Simulation summary

Within r2SCAN+rVV10, trigonal SrMg$_2$Sb$_2$(0001) grown on hexagonal MoSe$_2$(0001), coincidence cell 2 is found to have an interfacial work of separation of 0.434 J/m2, a shortest interatomic distance across the interface of 2.84 angstrom and an interface dipole Δ of -0.719 eV. Within r2SCAN+rVV10 with HSE06 band edges, a film of chalcopyrite AgAlTe$_2$(110) on cubic BaF$_2$(110) is found to have a valence-band offset (AgAlTe$_2$ minus BaF$_2$) of 4.82 eV and a conduction-band offset (AgAlTe$_2$ minus BaF$_2$) of -2.05 eV. Within r2SCAN+rVV10, Pt(111) on top of Li$_2$O(110) (antifluorite structure) (remark: this method failed a lab check: a work of adhesion's change between two substrates) is found to have an interfacial work of separation of 1.29 J/m2, an adhesion energy W$_{ad}$ (capped at twice the metal's surface energy) of 1.29 J/m2 and a θ$_c$ of 113 °. Within r2SCAN+rVV10 with HSE06 band edges, a film of orthorhombic AlO$_2$H(100) on half-Heusler DyNiSb(100) (remark: 4f levels left out) is found to have a valence-band offset (AlO$_2$H minus DyNiSb) of -5.26 eV and a conduction-band offset (AlO$_2$H minus DyNiSb) of 2.16 eV. a film of cubic CdSe(110) on orthorhombic Al$_2$TiO$_5$(010) was studied in r2SCAN+rVV10 with HSE06 band edges, where its valence-band offset (CdSe minus Al$_2$TiO$_5$) equals 2.46 eV and its conduction-band offset (CdSe minus Al$_2$TiO$_5$) equals -0.869 eV. Within r2SCAN+rVV10, tetragonal CoPt(001) grown on B2 HoMg(100) is found to have an interfacial work of separation of 4.58 J/m2, a shortest interatomic distance across the interface of 2.82 angstrom and a ΔΦ (CoPt relative to HoMg) of 2.22 eV. a film of tetragonal WO$_3$(001) on spinel MgSc$_2$S$_4$(100) was studied in r2SCAN+rVV10 with HSE06 band edges, where its valence-band offset (WO$_3$ minus MgSc$_2$S$_4$) equals -2.33 eV and its conduction-band offset (WO$_3$ minus MgSc$_2$S$_4$) equals -3.27 eV. Within r2SCAN+rVV10 with HSE06 band edges, Aea2 Si2CN4(100) on Fddd RuAl2(111) is found to have a valence-band offset (Si$_2$CN$_4$ minus RuAl$_2$) of -3.30 eV and a conduction-band offset (Si$_2$CN$_4$ minus RuAl$_2$) of 1.87 eV. a film of tetragonal AlInP$_2$(001) [zincblende (100)] on cubic NaCl(100) was studied in r2SCAN+rVV10 with HSE06 band edges, where its valence-band offset (AlInP$_2$ minus NaCl) equals 3.68 eV and its conduction-band offset (AlInP$_2$ minus NaCl) equals -0.816 eV. Within r2SCAN+rVV10 with HSE06 band edges, a film of cubic ZnS(111)A on A-type Nd$_2$O$_3$(0001) (remark: 4f levels left out) is found to have a valence-band offset (ZnS minus Nd$_2$O$_3$) of 1.30 eV and a conduction-band offset (ZnS minus Nd$_2$O$_3$) of -0.564 eV. Within r2SCAN+rVV10 with HSE06 band edges, a film of orthorhombic BeSiN$_2$(010) on orthorhombic Si$_2$CN$_4$(100) is found to have a valence-band offset (BeSiN$_2$ minus Si$_2$CN$_4$) of 0.492 eV and a conduction-band offset (BeSiN$_2$ minus Si$_2$CN$_4$) of 1.23 eV. orthorhombic BaPd(010) grown on cubic BP(110) was studied in r2SCAN+rVV10, where its shortest interatomic distance across the interface equals 2.56 angstrom and its interface dipole Δ equals -2.96 eV.